Calculations on a vacancy on the gallium sublattice paired with fluorine at an interstitial site in wurtzite gallium(III) nitride (total magnetization (μB): 1 for q = -1, 0 for q = -2) with r2SCAN (remark: the spin is unsure; such values missed their lab check) yield a Franck–Condon relaxation energy in charge state -1 after a vertical transition from charge state -2 of 0.35 eV, a Huang-Rhys parameter for charge state -1, from the relaxed geometry of charge state -2 of 8.9, a 1D effective phonon energy ħΩ, charge -1, -1/-2 CCD of 27 meV, a Franck–Condon relaxation energy in charge state -2 after a vertical transition from charge state -1 of 0.50 eV, a Huang-Rhys parameter for charge state -2, from the relaxed geometry of charge state -1 of 13 and a 1D effective phonon energy ħΩ, charge -2, -1/-2 CCD of 33 meV.
Calculations on a vacancy on the silicon sublattice paired with fluorine at an interstitial site in 4H-silicon carbide (at the k site of Si, total magnetic moment 1 μ_B for q = -2 and 0 μ_B for q = -3) with r2SCAN (remark: such values missed their lab check) yield a Franck–Condon relaxation energy in charge state -2 after a vertical transition from charge state -3 of 0.30 eV, a Huang-Rhys parameter for charge state -2, from the relaxed geometry of charge state -3 of 5.5, a 1D effective phonon energy ħΩ, charge -2, -2/-3 CCD of 44 meV, a Franck–Condon relaxation energy in charge state -3 after a vertical transition from charge state -2 of 0.38 eV, a Huang-Rhys parameter for charge state -3, from the relaxed geometry of charge state -2 of 7.0 and a 1D effective phonon energy ħΩ, charge -3, -2/-3 CCD of 46 meV.
With DD-r²SCAN, we obtain for Sn on C's site next to interstitial H in C (Fd-3m) (net spin 0 μB at charge +1 and 1 μB at charge 0) (remark: the pair isn't bound at some charges; such values missed their lab check) a Franck–Condon relaxation energy in charge state +1 after a vertical transition from charge state 0 of 1.65 eV and a Franck–Condon relaxation energy in charge state 0 after a vertical transition from charge state +1 of 0.85 eV.
Calculations on a substitutional germanium dopant paired with a substitutional tellurium dopant in silicon-I (total magnetization (μB): 1 for q = +1, 0 for q = 0) with HSE06 (remark: depends on the cell's size; such values missed their lab check) yield a Franck–Condon relaxation energy in charge state +1 after a vertical transition from charge state 0 of 0.01 eV, a Huang-Rhys parameter for charge state +1, from the relaxed geometry of charge state 0 of 0.51, a 1D effective phonon energy ħΩ, charge +1, +1/0 CCD of 29 meV, a Franck–Condon relaxation energy in charge state 0 after a vertical transition from charge state +1 of 0.01 eV, a Huang-Rhys parameter for charge state 0, from the relaxed geometry of charge state +1 of 0.50 and a 1D effective phonon energy ħΩ, charge 0, +1/0 CCD of 28 meV.
With DD-r²SCAN, we obtain for a substitutional magnesium impurity at the silicon site paired with a substitutional titanium impurity at the silicon site in beta-silicon nitride (net magnetization 0 μB (q = 0), 1 μB (q = -1), metastable geometry for q = -1) (remark: such values missed their lab check) a Franck–Condon relaxation energy in charge state -1 after a vertical transition from charge state 0 of 3.41 eV.
Calculations on a substitutional titanium impurity at the hafnium site paired with nitrogen at an interstitial site in monoclinic hafnium dioxide (net magnetization 0 μB (q = -1), 1 μB (q = -2), metastable geometry for q = -2) with HISS (remark: one charge is never the lowest (negative U); such values missed their lab check) yield a Franck–Condon relaxation energy in charge state -1 after a vertical transition from charge state -2 of 1.23 eV and a Franck–Condon relaxation energy in charge state -2 after a vertical transition from charge state -1 of 1.11 eV.
Calculations on a substitutional carbon impurity at the oxygen site paired with a substitutional fluorine impurity at the oxygen site in α-quartz silicon dioxide (net magnetization 1 μB (q = +2), 0 μB (q = +1), metastable geometry for q = +1) with r2SCAN (remark: one charge is never the lowest (negative U); a lower electronic state was found; the pair isn't bound at some charges; such values missed their lab check) yield a Franck–Condon relaxation energy in charge state +2 after a vertical transition from charge state +1 of 2.08 eV and a Franck–Condon relaxation energy in charge state +1 after a vertical transition from charge state +2 of 2.36 eV.
With HISS, we obtain for a substitutional palladium impurity at the gallium site in monoclinic gallia (6-fold O-coordinated Ga site, mean distance 2.00 Å, total magnetic moment 1 μB for q = 0 and 2 μB for q = -1) (remark: such values missed their lab check) a Franck–Condon relaxation energy in charge state 0 after a vertical transition from charge state -1 of 1.37 eV, a Huang-Rhys parameter for charge state 0, from the relaxed geometry of charge state -1 of 25, a 1D effective phonon energy ħΩ, charge 0, 0/-1 CCD of 50 meV, a Franck–Condon relaxation energy in charge state -1 after a vertical transition from charge state 0 of 1.47 eV, a Huang-Rhys parameter for charge state -1, from the relaxed geometry of charge state 0 of 30 and a 1D effective phonon energy ħΩ, charge -1, 0/-1 CCD of 45 meV.
With r2SCAN, we obtain for a substitutional oxygen impurity at the arsenic site paired with a vacancy on the gallium sublattice in zinc blende gallium(III) arsenide (F-43m) (total magnetization (μB): 1 for q = -1, 0 for q = -2) (remark: such values missed their lab check) a Franck–Condon relaxation energy in charge state -1 after a vertical transition from charge state -2 of 0.09 eV, a Huang-Rhys parameter for charge state -1, from the relaxed geometry of charge state -2 of 6.8, a 1D effective phonon energy ħΩ, charge -1, -1/-2 CCD of 12 meV, a Franck–Condon relaxation energy in charge state -2 after a vertical transition from charge state -1 of 0.12 eV, a Huang-Rhys parameter for charge state -2, from the relaxed geometry of charge state -1 of 8.5 and a 1D effective phonon energy ħΩ, charge -2, -1/-2 CCD of 13 meV.
With DD-r²SCAN, we obtain for a substitutional silver impurity at the zinc site paired with a vacancy on the oxygen sublattice in wurtzite zinc(II) oxide (P6_3mc) (total magnetization (μB): 1 for q = 0, 0 for q = -1) (remark: one charge is never the lowest (negative U); such values missed their lab check) a Franck–Condon relaxation energy in charge state 0 after a vertical transition from charge state -1 of 0.82 eV, a Huang-Rhys parameter for charge state 0, from the relaxed geometry of charge state -1 of 37, a 1D effective phonon energy ħΩ, charge 0, 0/-1 CCD of 18 meV, a Franck–Condon relaxation energy in charge state -1 after a vertical transition from charge state 0 of 0.88 eV, a Huang-Rhys parameter for charge state -1, from the relaxed geometry of charge state 0 of 33 and a 1D effective phonon energy ħΩ, charge -1, 0/-1 CCD of 23 meV.
Calculations on a substitutional gold impurity at the indium site in bixbyite indium sesquioxide (Ia-3) (In site with 6 O ligands, mean bond length 2.19 Å, net spin moment 1 μB when the charge is +1 and 0 μB when it is 0, metastable geometry at charge +1) with DD-r²SCAN (remark: one charge is never the lowest (negative U); such values missed their lab check) yield a Franck–Condon relaxation energy in charge state +1 after a vertical transition from charge state 0 of 0.90 eV, a Huang-Rhys parameter for charge state +1, from the relaxed geometry of charge state 0 of 26, a 1D effective phonon energy ħΩ, charge +1, +1/0 CCD of 29 meV, a Franck–Condon relaxation energy in charge state 0 after a vertical transition from charge state +1 of 1.11 eV, a Huang-Rhys parameter for charge state 0, from the relaxed geometry of charge state +1 of 35 and a 1D effective phonon energy ħΩ, charge 0, +1/0 CCD of 28 meV.
With HSE06, we obtain for a substitutional tin impurity at the gallium site paired with a vacancy on the gallium sublattice in IGZO (P2/m) (cation-ordered structure, total magnetic moment 1 μB for q = +1 and 2 μB for q = 0, metastable configuration at q = +1) (remark: may be a broken-symmetry spin state; one charge is never the lowest (negative U); the spin is unsure; from an extrapolated curve; such values missed their lab check) a Franck–Condon relaxation energy in charge state +1 after a vertical transition from charge state 0 of 0.94 eV and a Huang-Rhys parameter for charge state +1, from the relaxed geometry of charge state 0 of 30.